First-principles data

With DFT (PBEsol), we obtain for rhombohedral Co6 Nb4 Ta3(10-11) surface (space group #166) (d_slab = 4.2 Å) an E_vac − EF of 4.1 eV.